[r2SCAN] Al3Mo4Sc2C3 in Cmcm, #63: imaginary part of the dielectric constant due to interband transitions at 0.5 eV = 90, imaginary part of the dielectric constant due to interband transitions at 0.75 eV = 54, imaginary part of the dielectric constant due to interband transitions at 1 eV = 37, imaginary part of the dielectric constant due to interband transitions at 1.25 eV = 31, imaginary part of the dielectric constant due to interband transitions at 1.5 eV = 24, imaginary part of the dielectric constant due to interband transitions at 2 eV = 19
[r2SCAN+rVV10] Au2CuLa4Sb8 in I-42m, #121: imaginary part of the dielectric constant due to interband transitions at 0.5 eV = 24, imaginary part of the dielectric constant due to interband transitions at 0.75 eV = 27, imaginary part of the dielectric constant due to interband transitions at 1 eV = 16, imaginary part of the dielectric constant due to interband transitions at 1.25 eV = 10, imaginary part of the dielectric constant due to interband transitions at 1.5 eV = 10, imaginary part of the dielectric constant due to interband transitions at 2 eV = 13
[r2SCAN] Ag4Mg7La3 in C2/m, #12: imaginary part of the dielectric constant due to interband transitions at 0.5 eV = 96, imaginary part of the dielectric constant due to interband transitions at 0.75 eV = 60, imaginary part of the dielectric constant due to interband transitions at 1 eV = 45, imaginary part of the dielectric constant due to interband transitions at 1.25 eV = 31, imaginary part of the dielectric constant due to interband transitions at 1.5 eV = 23, imaginary part of the dielectric constant due to interband transitions at 2 eV = 13
[r2SCAN] GaCo2MnC in P4/mmm, #123: imaginary part of the dielectric constant due to interband transitions at 0.5 eV = 45, imaginary part of the dielectric constant due to interband transitions at 0.75 eV = 32, imaginary part of the dielectric constant due to interband transitions at 1 eV = 25, imaginary part of the dielectric constant due to interband transitions at 1.25 eV = 23, imaginary part of the dielectric constant due to interband transitions at 1.5 eV = 19, imaginary part of the dielectric constant due to interband transitions at 2 eV = 18
[r2SCAN] Mn4LaP12 in Im-3, #204: imaginary part of the dielectric constant due to interband transitions at 3 eV = 20, imaginary part of the dielectric constant due to interband transitions at 5 eV = 16
[r2SCAN] Ir3Co in R-3m, #166: imaginary part of the dielectric constant due to interband transitions at 0.5 eV = 139, imaginary part of the dielectric constant due to interband transitions at 0.75 eV = 115, imaginary part of the dielectric constant due to interband transitions at 1 eV = 75, imaginary part of the dielectric constant due to interband transitions at 1.25 eV = 55, imaginary part of the dielectric constant due to interband transitions at 1.5 eV = 44, imaginary part of the dielectric constant due to interband transitions at 2 eV = 30
[r2SCAN] Nb3Hf2P2 in C2/m, #12: imaginary part of the dielectric constant due to interband transitions at 0.5 eV = 56, imaginary part of the dielectric constant due to interband transitions at 0.75 eV = 47, imaginary part of the dielectric constant due to interband transitions at 1 eV = 39, imaginary part of the dielectric constant due to interband transitions at 1.25 eV = 30, imaginary part of the dielectric constant due to interband transitions at 1.5 eV = 27, imaginary part of the dielectric constant due to interband transitions at 2 eV = 23
[r2SCAN] ZrHf2Sc3 in P2_1/m, #11: imaginary part of the dielectric constant due to interband transitions at 0.5 eV = 40, imaginary part of the dielectric constant due to interband transitions at 0.75 eV = 36, imaginary part of the dielectric constant due to interband transitions at 1 eV = 30, imaginary part of the dielectric constant due to interband transitions at 1.25 eV = 27, imaginary part of the dielectric constant due to interband transitions at 1.5 eV = 21, imaginary part of the dielectric constant due to interband transitions at 2 eV = 22
[r2SCAN] Y2LaCa in R3m, #160: imaginary part of the dielectric constant due to interband transitions at 3 eV = 7.3, imaginary part of the dielectric constant due to interband transitions at 5 eV = 3.2
[r2SCAN+rVV10] BiLaSr in I4/mmm, #139: imaginary part of the dielectric constant due to interband transitions at 3 eV = 15, imaginary part of the dielectric constant due to interband transitions at 5 eV = 8.1
[r2SCAN] InTh8 in I4/mmm, #139: imaginary part of the dielectric constant due to interband transitions at 0.5 eV = 203, imaginary part of the dielectric constant due to interband transitions at 0.75 eV = 122, imaginary part of the dielectric constant due to interband transitions at 1 eV = 80, imaginary part of the dielectric constant due to interband transitions at 1.25 eV = 57, imaginary part of the dielectric constant due to interband transitions at 1.5 eV = 47, imaginary part of the dielectric constant due to interband transitions at 2 eV = 29
[r2SCAN+rVV10] Y4SbSe3 in Cmmm, #65: imaginary part of the dielectric constant due to interband transitions at 0.5 eV = 62, imaginary part of the dielectric constant due to interband transitions at 0.75 eV = 24, imaginary part of the dielectric constant due to interband transitions at 1 eV = 9.1, imaginary part of the dielectric constant due to interband transitions at 1.25 eV = 4.9, imaginary part of the dielectric constant due to interband transitions at 1.5 eV = 3.9, imaginary part of the dielectric constant due to interband transitions at 2 eV = 2.9
[r2SCAN+rVV10] La6IrSe3S2 in C2/m: imaginary part of the dielectric constant due to interband transitions at 0.5 eV = 55, imaginary part of the dielectric constant due to interband transitions at 0.75 eV = 30, imaginary part of the dielectric constant due to interband transitions at 1 eV = 20, imaginary part of the dielectric constant due to interband transitions at 1.25 eV = 7.9, imaginary part of the dielectric constant due to interband transitions at 1.5 eV = 6.9, imaginary part of the dielectric constant due to interband transitions at 2 eV = 2.7
[r2SCAN] Al8Cu6Mg in R-3, #148: imaginary part of the dielectric constant due to interband transitions at 3 eV = 29, imaginary part of the dielectric constant due to interband transitions at 5 eV = 4.6
[r2SCAN] Al4PdRhSr2 in Amm2, #38: imaginary part of the dielectric constant due to interband transitions at 3 eV = 7.5, imaginary part of the dielectric constant due to interband transitions at 5 eV = 4.8
[r2SCAN+rVV10] BaSn4Bi2 in C2/m: imaginary part of the dielectric constant due to interband transitions at 0.5 eV = 82, imaginary part of the dielectric constant due to interband transitions at 0.75 eV = 71, imaginary part of the dielectric constant due to interband transitions at 1 eV = 60, imaginary part of the dielectric constant due to interband transitions at 1.25 eV = 51, imaginary part of the dielectric constant due to interband transitions at 1.5 eV = 44, imaginary part of the dielectric constant due to interband transitions at 2 eV = 30
[r2SCAN] Li2ZnSn in Fm-3m: imaginary part of the dielectric constant due to interband transitions at 0.5 eV = 41, imaginary part of the dielectric constant due to interband transitions at 0.75 eV = 22, imaginary part of the dielectric constant due to interband transitions at 1 eV = 23, imaginary part of the dielectric constant due to interband transitions at 1.25 eV = 14, imaginary part of the dielectric constant due to interband transitions at 1.5 eV = 13, imaginary part of the dielectric constant due to interband transitions at 2 eV = 50
[r2SCAN] SnGa4In2 in Cmmm, #65: imaginary part of the dielectric constant due to interband transitions at 3 eV = 4.9, imaginary part of the dielectric constant due to interband transitions at 5 eV = 1.2
[r2SCAN] Ag2Lu in I4/mmm, #139: imaginary part of the dielectric constant due to interband transitions at 3 eV = 11, imaginary part of the dielectric constant due to interband transitions at 5 eV = 5.9
[r2SCAN] Ga5Ir2Ba2 in P4/mmm, #123: imaginary part of the dielectric constant due to interband transitions at 3 eV = 13, imaginary part of the dielectric constant due to interband transitions at 5 eV = 7.3
[r2SCAN] MgSc4C2Te in P-6m2, #187: imaginary part of the dielectric constant due to interband transitions at 3 eV = 6.6, imaginary part of the dielectric constant due to interband transitions at 5 eV = 9.3
[r2SCAN] Ga5Cu4Ca2 in Immm, #71: imaginary part of the dielectric constant due to interband transitions at 3 eV = 11, imaginary part of the dielectric constant due to interband transitions at 5 eV = 7.1
[r2SCAN] Ir2Ta in Cmmm, #65: imaginary part of the dielectric constant due to interband transitions at 0.5 eV = 38, imaginary part of the dielectric constant due to interband transitions at 0.75 eV = 27, imaginary part of the dielectric constant due to interband transitions at 1 eV = 26, imaginary part of the dielectric constant due to interband transitions at 1.25 eV = 28, imaginary part of the dielectric constant due to interband transitions at 1.5 eV = 33, imaginary part of the dielectric constant due to interband transitions at 2 eV = 31
[r2SCAN] FeRuIr2 in P4/mmm: imaginary part of the dielectric constant due to interband transitions at 0.5 eV = 141, imaginary part of the dielectric constant due to interband transitions at 0.75 eV = 111, imaginary part of the dielectric constant due to interband transitions at 1 eV = 107, imaginary part of the dielectric constant due to interband transitions at 1.25 eV = 82, imaginary part of the dielectric constant due to interband transitions at 1.5 eV = 58, imaginary part of the dielectric constant due to interband transitions at 2 eV = 42
[r2SCAN] Ru12Y2Si7 in P-6, #174: imaginary part of the dielectric constant due to interband transitions at 3 eV = 15, imaginary part of the dielectric constant due to interband transitions at 5 eV = 8.4
[r2SCAN] In3Ni2Y in Cmcm, #63: imaginary part of the dielectric constant due to interband transitions at 3 eV = 15, imaginary part of the dielectric constant due to interband transitions at 5 eV = 8.0
[r2SCAN] FeCoNi4S8 in F-43m, #216: imaginary part of the dielectric constant due to interband transitions at 3 eV = 9.7, imaginary part of the dielectric constant due to interband transitions at 5 eV = 2.7
[r2SCAN] CuZn3Al12 in P4/mmm: imaginary part of the dielectric constant due to interband transitions at 3 eV = 9.7, imaginary part of the dielectric constant due to interband transitions at 5 eV = 2.1
[r2SCAN] Bi4Rh5Sr2 in Fmmm, #69: imaginary part of the dielectric constant due to interband transitions at 0.5 eV = 62, imaginary part of the dielectric constant due to interband transitions at 0.75 eV = 49, imaginary part of the dielectric constant due to interband transitions at 1 eV = 25, imaginary part of the dielectric constant due to interband transitions at 1.25 eV = 18, imaginary part of the dielectric constant due to interband transitions at 1.5 eV = 17, imaginary part of the dielectric constant due to interband transitions at 2 eV = 15
[r2SCAN] RuMg2Si2 in C2/m, #12: imaginary part of the dielectric constant due to interband transitions at 0.5 eV = 72, imaginary part of the dielectric constant due to interband transitions at 0.75 eV = 40, imaginary part of the dielectric constant due to interband transitions at 1 eV = 25, imaginary part of the dielectric constant due to interband transitions at 1.25 eV = 20, imaginary part of the dielectric constant due to interband transitions at 1.5 eV = 17, imaginary part of the dielectric constant due to interband transitions at 2 eV = 15
[r2SCAN] SrZn12 in I4/mmm: imaginary part of the dielectric constant due to interband transitions at 3 eV = 11, imaginary part of the dielectric constant due to interband transitions at 5 eV = 3.3
[r2SCAN] Cu3Mn in Pm-3m, #221: imaginary part of the dielectric constant due to interband transitions at 3 eV = 15, imaginary part of the dielectric constant due to interband transitions at 5 eV = 6.0